Simulation summary

| Compound | Symmetry | System | Functional | Remark | Result |
|---|---|---|---|---|---|
| Ba2Al4Si3Sn | P-4m2 | - | AM05 | - | ΔH$_{f}$ -0.27 eV/atom |
| monoclinic CsI$_{2}$ | C2/m | (100) in-plane biaxial strain of -1% | DD-r2SCANH | - | calculated lowest direct bandgap 3.205 eV |
| tetragonal Ba$_{2}$HfS$_{2}$Te$_{2}$ | I4/mmm | - | DFT-PBEsol | without LO-TO splitting | maximum zone-center phonon frequency (no LO-TO splitting) 331 1/cm |
| monoclinic CsBe$_{2}$Cl$_{5}$ | C2 | - | DFT-PBEsol | - | Hill shear modulus 8.50 GPa; E$_{VRH}$ 20.69 GPa; Poisson's ratio (Voigt–Reuss–Hill average) 0.217; polycrystalline P-wave velocity 2.945 km s⁻¹; aggregate shear-wave velocity V$_{S}$ 1.770 km s⁻¹; elastic Debye temperature θ$_{D}$ 199.1 K |